Computed values

Hf2ZrTiO8 (I-42m) (+3% biaxial strain in the (001) plane) was studied in PBE, where its elastic strain energy equals 29.07 meV atom⁻¹ and its average in-plane stress (σ_xx + σ_yy)/2 (tensile > 0) equals 13.65 GPa.
Within MACE-MPA-0 (machine-learned potential), ThAu (#63) (+1.5% biaxial strain in (001), no Poisson relaxation) is found to have an elastic strain energy of 6.682 meV atom⁻¹ and an average in-plane stress (σ_xx + σ_yy)/2 (tensile > 0) of 2.635 GPa.